First-principles data

## PtNi8 in I4/mmm, (100) surface, 15.0 Å film
PBEsol results
density of states within about 0.2 eV of the Fermi energy: 1.694 states/eV per atom
spin polarization around the Fermi energy: -74.65 %
largest local spin magnetic moment μ_spin: 0.782 Bohr magnetons

## Pd-Au-Sn compound Pd4Au3Sn2 in C2/m, no. 12, (010) slab, 6.2 Å film
PBEsol results
remark: doubtful
density of states within about 0.2 eV of the Fermi energy: 0.379 states/eV per atom

## Fe-Ir compound Fe2Ir in C2/m, no. 12, (110) slab, 10.5 Å film
PBEsol results
density of states within about 0.2 eV of the Fermi energy: 1.272 states/eV per atom
spin polarization around the Fermi energy: -0.81 %
largest local spin magnetic moment μ_spin: 2.834 Bohr magnetons

## Sc-Pt-Ga compound Sc3Pt2Ga3, (10-10) film, about 12 Å thick (on the ordered crystal's own axes), with Ni for the outermost Pt
BEEF-vdW results
density of states within about 0.2 eV of the Fermi energy: 0.673 states/eV per atom

## yttrium platinum telluride Y2PtTe in R3m, no. 160, (11-20) slab, 10.3 Å film
PBEsol results
density of states within about 0.2 eV of the Fermi energy: 0.402 states/eV per atom

## Mn-Ga-Al compound Mn4GaAl5 in C2/m, no. 12, (010) slab, 7.9 Å film
HSE06 results
density of states within about 0.2 eV of the Fermi energy: 0.378 states/eV per atom
spin polarization around the Fermi energy: -21.53 %
largest local spin magnetic moment μ_spin: 4.094 Bohr magnetons

## hafnium gallium tin nitride Hf4GaSnN2 in P-6m2, no. 187, (11-20) slab, 4.8 Å film
r²SCAN+SOC results
density of states within about 0.2 eV of the Fermi energy: 0.536 states/eV per atom

## hafnium silicide Hf3Si, (111) film, about 7 Å thick, with Ni for the outermost Hf
PBEsol results
density of states within about 0.2 eV of the Fermi energy: 0.952 states/eV per atom